First-principles data

A Zn atom (bonded to 4 O; 2.54 Å from the defect) at interstitial H (charge +1; as a hydroxyl; nearest metals Zn at 2.3 Å, Zn at 2.4 Å, Zn at 2.5 Å, Zn at 2.5 Å and Zn at 2.8 Å) in amorphous indium-zinc oxide (1:5 In:Zn) was studied in HSE06 on r2SCAN geometries (remark: such values missed their lab check; a learned potential made the glass), where its ⁶⁷Zn quadrupolar coupling constant C_Q equals 20.0 MHz.
Within PBEsol, P diffusion along the Σ13 (31-40)[0001] symmetric tilt grain boundary in hcp Ru (remark: the same calculation in r2SCAN missed its lab check) is found to have a relative energy of substitutional P, referenced to the most stable P state there of 0.00 eV, an E(P_Ru + V_Ru pair) − E(most stable P state there) of 1.19 eV and an energy difference between the P interstitial or interstitialcy and the most stable state of P there of 0.86 eV.
the reaction Hf(CpH)Cl* → HfCl* + CpH* on Hf/N-terminated HfN(100) was studied in harmonic transition-state theory on RPBE//rev-vdW-DF2 (remark: DFT didn't follow the whole path), where its log10 of the forward rate constant in s⁻¹ at 200 °C equals -6.8, its log10 of the forward rate constant in s⁻¹ at 300 °C equals -3.4, its log10 of the forward rate constant in s⁻¹ at 400 °C equals -1.0 and its log₁₀(k_−1/s⁻¹), reverse step, per site with θ = 1 for each reacting adsorbate, T = 300 °C equals 7.7.
Within r2SCAN, a Zn atom (bonded to 4 O; 3.98 Å from the defect) at interstitial H (charge +1; as a hydroxyl; nearest metals Zn at 2.3 Å, Zn at 2.4 Å, In at 2.6 Å, In at 2.8 Å and In at 2.9 Å) in amorphous indium-zinc oxide (1:3 In:Zn) (remark: not checked against measurements; a learned potential made the glass; without the cell's charged background, about 0.2 eV higher per unit of positive charge; with the core hole its sign may differ) is found to have an initial-state Zn 1s binding energy relative to the average for zinc in the defect-free film of -0.29 eV and a change in the atom's initial-state Zn 1s binding energy on introducing the defect of 0.03 eV.
cyclo[C(CH3)(NCH3)N(CH3)SiH2]* on NiSi(010), mixed Ni/Si termination, indexed with b < a < c was studied in rev-vdW-DF2 (remark: a bond is so stretched that an adsorbate may be little more than its pieces; some starts fell apart, so it may be short-lived), where its nearest surface Si distance from adsorbate N equals 1.93 Å, its nearest surface Ni distance from adsorbate C equals 2.10 Å, its nearest surface Ni distance from adsorbate Si equals 2.26 Å, its nearest surface Ni distance from adsorbate H equals 1.65 Å, its longest intra-adsorbate C-N bond length equals 1.56 Å and its d(C–C) in the adsorbate equals 1.51 Å.
Within harmonic transition-state theory on r2SCAN+rVV10//rev-vdW-DF2, Al(CH3)2Cl* → Al(CH3)2* + Cl* on Al-precovered Al/Rh-terminated RhAl(110) (15.8 Al/nm²) (in-plane cell area 1.01 nm²) (remark: the same calculation in rev-vdW-DF2 missed its lab check on clean surfaces' barriers; the surface itself rearranges; may be too fast, as any rise to the separated fragments isn't counted) is found to have a log10 of the forward rate constant in s⁻¹ at 200 °C of 10.2, a log10 of the forward rate constant in s⁻¹ at 300 °C of 10.8, a log10 of the forward rate constant in s⁻¹ at 400 °C of 11.2 and a log10 of the reactive uptake coefficient per gas-surface collision at T = 300 °C of 0.0.
the reaction CCHCHCC* → CHCHC* + C2* on Al/Cu-terminated η2-CuAl(001) (axes b < c < a) was studied in harmonic transition-state theory on r2SCAN+rVV10//rev-vdW-DF2 (remark: the same calculation in rev-vdW-DF2 missed its lab check on barriers), where its log10 of the forward rate constant in s⁻¹ at 200 °C equals -5.1, its log10 of the forward rate constant in s⁻¹ at 300 °C equals -2.0, its log10 of the forward rate constant in s⁻¹ at 400 °C equals 0.1 and its log₁₀(k_−1/s⁻¹), reverse step, per site with θ = 1 for each reacting adsorbate, T = 300 °C equals 8.0.
The nearest metal to an H on metal at an O vacancy holding two H (charge 0) in amorphous phase of In-Ga-Zn-O with 1:4:1 cation stoichiometry was studied in HSE06 on r2SCAN geometries (remark: such values missed their lab check; a learned potential made the glass; some sites include a lasting rearrangement of the glass), where its average absolute value of e²qQ/h (C_Q) for ⁷¹Ga at 11 such sites occupied by gallium equals 23.5 MHz, its minimum absolute ⁷¹Ga quadrupolar coupling constant C_Q among 11 sites where that atom is Ga equals 17.8 MHz, its highest gallium-71 quadrupolar coupling magnitude C_Q across 11 sites where the atom is gallium equals 29.3 MHz and its std. dev. (1σ) of abs(C_Q) for ⁷¹Ga over 11 sites where the atom is Ga equals 4.3 MHz.
Within r2SCAN on r2SCAN+rVV10 geometries, a surface O atom (bonded to Ir, and to Si of the adsorbate; 0.8 Å above the adsorbate-free surface's top heavy atom) beside reacted SiBr4 (split into Br2Si (on Ir and O) and 2 × Br (on Ir)) on (2×2)-O_fcc/Ir(111) at θ_O = 0.25 (surface coverage 0.98 nm⁻²) (remark: other products may be lower) is found to have a ground-state Bader charge of O of -1.28 e and a final-state partial charge on O from Bader analysis, including the charge of the core hole of -0.84 e.
Within HSE06, a complex of the O self-interstitial and Ta at the Zr position (O_i–Ta_Zr) in monoclinic ZrO2 (spin-1/2 center with charge 0 and roughly C1 symmetry) (remark: this charge is never the stable one) is found to have a combined contribution of all oxygen atoms to the net spin magnetisation of 1.05 electrons, a combined contribution of all tantalum atoms to the net spin magnetisation of 0.00 electrons and a combined contribution of all zirconium atoms to the net spin magnetisation of -0.05 electrons.
Within PBEsol on r2SCAN+rVV10 geometries, (0001)-oriented wurtzite Al0.67Sc0.33N between short-circuited titanium-terminated TiN(111) electrodes (8 cation planes thick, ordered alloy with zigzag chains of the rarer cation, rock-salt TiN strained to fit the film, single domain, with 1/3 O added for each outermost cation at its top interface, polarized away from the top interface) (remark: not checked against measurements; the electrode is strained by up to 5.6%; an interface reacted; sensitive to spin; carriers spilled into the film in r2SCAN+rVV10, so barriers and fields reflect a pinned band edge, not the interface) is found to have a change in the top electron barrier on going from the stoichiometric to the off-stoichiometric interface of -0.86 eV.
Within PBE0-D3(BJ)/SMD//B3LYP-D4, the aqueous cleavage of the Ta-O bond of TaO(OH)2-OTaO(OH)2 (a cluster model of Ta2O5) by acid hydrolysis with H3O⁺ (4 further explicit waters, etchant at 1 mol/L, hydrolysis) (remark: this method missed its lab check; the change with temperature is unreliable; the metal has fewer neighbors than in many solids, so may react far more easily than its film; the metal may hold too few waters; ωB97M-V's barriers on metals are below measured ones; forms with a further bridge, which can be much lower, were left out) is found to have a log10 of the reaction rate per bond in 1/s from the Eyring equation at 80 °C with 1 M etchant of 4.1 and a log10 of the reaction rate per bond in 1/s from the Eyring equation at 160 °C with 1 M etchant of 5.7.
Within r2SCAN+rVV10, Ir/1T-SnS2 monolayer (single adatom) (remark: this method missed its lab check on metal adatoms) is found to have an E_ad, free-atom reference (negative for exothermic adsorption) of -5.677 eV.
GaP (F-43m) with C on 3.12% of the P sites (7.7×10²⁰ cm⁻³) (periodic array of neutral dopants, at the undoped r2SCAN lattice, no spin-orbit coupling) was studied in HSE06 on r2SCAN geometries (remark: not checked against measurements), where its number of free holes contributed by each dopant atom equals 1 and its theoretical band gap E_g of the undoped host equals 2.262 eV.
Within PBEsol, the solute Fe on the (111) surface of Pt in Fm-3m, cubic (Fe substituting for a mid-terrace surface Pt atom on unreconstructed vicinal (332), close-packed B-type steps (triangular microfacet), terrace width 12.8 Å, one Fe per 8.3 Å of step) is found to have a height relative to the unrelaxed terrace of -0.14 Å and a minimum Fe-Pt distance of 2.64 Å.
Within r2SCAN on r2SCAN+rVV10 geometries, 2H-stacked WS2 (P63/mmc) in which zirconium substitutes for 4.17% of the tungsten atoms (impurity density 7.7×10²⁰ cm⁻³) (layered bulk crystal, periodic neutral dopants, pristine r2SCAN+rVV10 cell, no SOC) (remark: not checked against measurements; its carriers just fill a band of the ordered array, and might be free in a random alloy) is found to have a theoretical ΔE_g on doping (host-like band edges) of -0.089 eV.